First-principles data

crystal; symmetry; theory; shear modulus [GPa]; Young's modulus [GPa]; Poisson ratio; density [g/cm³]; hydrostatic bulk modulus [GPa]; universal anisotropy index
Y2CoCu; Amm2; r2SCAN meta-GGA; 24.7; 66.1; 0.34; 5.94; 66.4; 0.38